First-principles data

A surface Zn atom (bonded to 3 O, and to O of the adsorbate; 1.5 Å below the adsorbate-free surface's top heavy atom) beside intact adsorbed AlMe2(OiPr) on bare amorphous InGaZnO4 (coverage 0.86 per nm²) was studied in HSE06 ΔSCF on r2SCAN+rVV10 geometries (remark: its lab check passed, but had no case like this; one small patch, and a learned potential made the glass; its calibration, in a metal, may not carry over), where its Zn 2p3/2 core-electron binding energy (CEBE) from the adsorbate-free substrate's vacuum level on a scale anchored to one measured line equals 1027.38 eV.

Within PBEsol ΔSCF on r2SCAN+rVV10 geometries, a surface Zn atom (bonded to 3 O, and to O of the adsorbate; 1.4 Å below the adsorbate-free surface's top heavy atom) beside the adsorbed product of the step O-InMe2* + H2O → O-InMe(OH)* + CH4 (earlier: InMe3 binds at O-H and loses Me as CH4) on hydroxylated wurtzite ZnO(0001) surface with 5.6 OH per nm² in bridge sites (0.92 nm⁻² coverage) (remark: its lab check passed, but had no case like this; the slab has an unscreened polarization field; the slab's own field lowers the top's lines by roughly 0.2 eV against the substrate's; its calibration, in a metal, may not carry over; the product may have lower forms) is found to have a Zn 2p3/2 core-electron binding energy (CEBE) from the adsorbate-free substrate's vacuum level on a scale anchored to one measured line of 1023.98 eV.